First-principles data

Crystal  Space group  Method  Result
Sc6SiAs2Se3  C2/m  r2SCAN  mean Bader basin volume (Sc) 11.3 Å³; mean Bader basin volume (Si) 29.9 Å³; mean Bader basin volume (As) 29.8 Å³; mean Bader basin volume (Se) 29.8 Å³
RbCoBr3  P63/mmc  r2SCAN+U+rVV10  mean Bader basin volume (Rb) 29.0 Å³; mean Bader basin volume (Co) 11.2 Å³; mean Bader basin volume (Br) 34.9 Å³
Li2AuSb  F-43m  r2SCAN  mean Bader basin volume (Li) 3.8 Å³; mean Bader basin volume (Au) 30.3 Å³; mean Bader basin volume (Sb) 32.5 Å³
RhBa  Cmcm  r2SCAN  mean Bader basin volume (Ba) 30.1 Å³; mean Bader basin volume (Rh) 30.8 Å³
C15H11ClO2  P-1  r2SCAN+rVV10  mean Bader basin volume (C) 9.9 Å³; mean Bader basin volume (H) 6.0 Å³; mean Bader basin volume (O) 15.8 Å³; mean Bader basin volume (Cl) 28.7 Å³
BaZn2P2O8  R-3  r2SCAN  mean Bader basin volume (Ba) 24.2 Å³; mean Bader basin volume (Zn) 8.3 Å³; mean Bader basin volume (P) 2.8 Å³; mean Bader basin volume (O) 14.0 Å³
CsLiYI5  C2/c  r2SCAN+rVV10  mean Bader basin volume (Cs) 41.2 Å³; mean Bader basin volume (Li) 4.3 Å³; mean Bader basin volume (Y) 15.9 Å³; mean Bader basin volume (I) 56.2 Å³
Ni2TbB2  C2/c  r2SCAN  mean Bader basin volume (Tb) 15.6 Å³; mean Bader basin volume (Ni) 12.8 Å³; mean Bader basin volume (B) 9.5 Å³
Ga6Au5Ca3  Pmmn  r2SCAN  mean Bader basin volume (Ca) 13.5 Å³; mean Bader basin volume (Au) 26.2 Å³; mean Bader basin volume (Ga) 16.9 Å³
Ga4Ir2RhCa  R-3m  r2SCAN  mean Bader basin volume (Ca) 14.1 Å³; mean Bader basin volume (Rh) 15.5 Å³; mean Bader basin volume (Ir) 23.7 Å³; mean Bader basin volume (Ga) 14.3 Å³
C14H14CdN6O3S2  C2/c  r2SCAN+rVV10  mean Bader basin volume (Cd) 15.6 Å³; mean Bader basin volume (C) 9.6 Å³; mean Bader basin volume (O) 18.1 Å³; mean Bader basin volume (N) 16.8 Å³; mean Bader basin volume (H) 4.4 Å³; mean Bader basin volume (S) 30.0 Å³
Ga3PTe3  Cm  r2SCAN+rVV10  mean Bader basin volume (Ga) 17.1 Å³; mean Bader basin volume (P) 27.2 Å³; mean Bader basin volume (Te) 37.6 Å³
Al5Co6Hf  Cmmm  r2SCAN  mean Bader basin volume (Hf) 12.0 Å³; mean Bader basin volume (Co) 17.5 Å³; mean Bader basin volume (Al) 5.9 Å³
RuB  P-6m2  r2SCAN  mean Bader basin volume (Ru) 13.1 Å³; mean Bader basin volume (B) 7.0 Å³
Cu7BaK3S6  C2/m  r2SCAN  mean Bader basin volume (K) 20.8 Å³; mean Bader basin volume (Ba) 26.6 Å³; mean Bader basin volume (Cu) 14.5 Å³; mean Bader basin volume (S) 28.8 Å³
AuPt8Ca3  R3m  r2SCAN  mean Bader basin volume (Ca) 12.4 Å³; mean Bader basin volume (Pt) 20.0 Å³; mean Bader basin volume (Au) 21.2 Å³
InCuLiF6  P42nm  r2SCAN+U  mean Bader basin volume (Li) 3.0 Å³; mean Bader basin volume (Cu) 8.8 Å³; mean Bader basin volume (In) 11.1 Å³; mean Bader basin volume (F) 13.8 Å³
Ag4ScY  Cmmm  r2SCAN  mean Bader basin volume (Y) 15.1 Å³; mean Bader basin volume (Sc) 12.0 Å³; mean Bader basin volume (Ag) 23.1 Å³
cascandite (CaScSi3O9H)  -  r2SCAN  mean Bader basin volume (Ca) 12.3 Å³; mean Bader basin volume (Sc) 8.4 Å³; mean Bader basin volume (H) 1.3 Å³; mean Bader basin volume (Si) 2.7 Å³; mean Bader basin volume (O) 15.9 Å³
BiZn2Y6  Immm  r2SCAN  mean Bader basin volume (Y) 23.4 Å³; mean Bader basin volume (Zn) 32.3 Å³; mean Bader basin volume (Bi) 47.9 Å³
ordered Cu2Hg0.6Zn0.4SnS4  C2  r2SCAN  mean Bader basin volume (Cu) 14.0 Å³; mean Bader basin volume (Hg) 24.0 Å³; mean Bader basin volume (Zn) 13.4 Å³; mean Bader basin volume (Sn) 18.9 Å³; mean Bader basin volume (S) 24.8 Å³
Zn2MgBaF8  P-1  r2SCAN  mean Bader basin volume (Ba) 25.4 Å³; mean Bader basin volume (Mg) 4.6 Å³; mean Bader basin volume (Zn) 10.3 Å³; mean Bader basin volume (F) 14.7 Å³
C10H12CoN2O8P2  P-1  r2SCAN+rVV10  mean Bader basin volume (N) 12.9 Å³; mean Bader basin volume (H) 4.5 Å³; mean Bader basin volume (Co) 10.6 Å³; mean Bader basin volume (C) 10.7 Å³; mean Bader basin volume (P) 2.8 Å³; mean Bader basin volume (O) 17.1 Å³
Ca2PN3  Cmce  r2SCAN  mean Bader basin volume (Ca) 11.9 Å³; mean Bader basin volume (P) 3.6 Å³; mean Bader basin volume (N) 15.9 Å³